DFT results

We ran transition-state theory on r2SCAN+rVV10 on the reaction MoO2Cl2 → MoOCl2* + O* at a full inhibitor layer of butanethiol (bound by BuSH → C4H9S* + ½ H2; 6.1 per nm²), less one molecule per cell, on clean W(110) (1.48 nm² cell, gas at 10 Pa) (remark: not checked against measurements; from a constrained structure, not a true saddle; the adsorbed precursor is ionized, so this holds only at about one per cell; the rate leaves out the wait in a deeper state, so may be far too fast; the reference layer relaxed to a lower form; the top may be a constrained point on the way into the layer; with estimated vibrations) and found that its log10 of net reaction events per site per second at 250 °C, disregarding competing reactions is 4.2, its log10 of net reaction events per site per second at 400 °C, disregarding competing reactions is 4.1 and its log10 of net reaction events per site per second at 550 °C, disregarding competing reactions is 4.0.